DFT results

r2SCAN+rVV10 with HSE06 band edges predicts that Fe$_{3}$C(010) (Pnma)/Al$_{2}$O$_{3}$(01$\bar{1}$2) (R$\bar{3}$c) (remark: this method failed a lab check: a barrier's change between two metals on one substrate) has a Schottky barrier to the conduction band of 4.30 eV and a Schottky barrier to the valence band of 3.89 eV.
r2SCAN+rVV10 predicts that a bilayer of TlSiTe$_{3}$ (remark: this method failed a lab check: work of separation) has a work of separation of 0.316 J m-2.
r2SCAN+rVV10 predicts that R-3m SmSI(0001) on I-42d CuInS2(110) has a work of separation of 0.209 J m-2, a shortest interatomic distance across the interface of 3.46 Å and a potential step due to the interface dipole of -0.475 eV.
r2SCAN+rVV10 gives NiSi(011) (Pnma)/HgCdO$_{2}$(100) (C2/m) a shortest interatomic distance across the interface of 1.62 Å and a potential step due to the interface dipole of 0.0411 eV.
r2SCAN+rVV10 with HSE06 band edges gives P43212 Cu2S(100) on F-43m GaAs(110) a valence band offset (Cu$_{2}$S relative to GaAs) of -0.237 eV and a conduction band offset (Cu$_{2}$S relative to GaAs) of -0.226 eV.
r2SCAN+rVV10 with HSE06 band edges gives AlGaAs$_{2}$(100) (P$\bar{4}$m2) [zincblende (110)] on CuAlSe$_{2}$(110) (I$\bar{4}$2d) a valence band offset (AlGaAs$_{2}$ relative to CuAlSe$_{2}$) of 0.603 eV and a conduction band offset (AlGaAs$_{2}$ relative to CuAlSe$_{2}$) of 0.0436 eV.
an estimate of the branch point (r2SCAN) gives Ruddlesden–Popper Ba$_{3}$Sn$_{2}$O$_{7}$ a charge neutrality level (CNL) measured from the top of the valence band of 2.71 eV.
HSE06 with spin–orbit coupling predicts that In0.5Ga0.5P/In0.25Al0.75As on GaAs(001) has a conduction band offset (In$_{0.25}$Al$_{0.75}$As relative to In$_{0.5}$Ga$_{0.5}$P) of 0.0276 eV, a valence band offset (In$_{0.5}$Ga$_{0.5}$P relative to In$_{0.25}$Al$_{0.75}$As) of -0.177 eV, a theoretical energy gap of In$_{0.5}$Ga$_{0.5}$P of 1.94 eV and a theoretical energy gap of In$_{0.25}$Al$_{0.75}$As of 1.79 eV.
r2SCAN+rVV10 predicts that Pm-3n V3Sb(111) on P-3m1 Hf2N2S(0001) has a shortest interatomic distance across the interface of 1.83 Å and a potential step due to the interface dipole of -0.566 eV.
r2SCAN+rVV10 gives ZrO$_{2}$(110) (Fm$\bar{3}$m)/Bi$_{4}$Si$_{3}$O$_{12}$(110) (I$\bar{4}$3d) a work of separation of 1.52 J m-2, a shortest interatomic distance across the interface of 2.05 Å and a potential step due to the interface dipole of -1.22 eV.
r2SCAN+rVV10 gives NaCl(100) (Fm$\bar{3}$m)/Al$_{5}$C$_{3}$N(0001) (P6$_{3}$/mmc) a work of separation of 0.309 J m-2, a shortest interatomic distance across the interface of 2.85 Å and a potential step due to the interface dipole of -0.390 eV.
r2SCAN+rVV10 predicts that Fm-3m HoN(100) on Pm-3m SrZrO3(110) has a work of separation of 1.52 J m-2, a shortest interatomic distance across the interface of 2.14 Å and a potential step due to the interface dipole of -0.689 eV.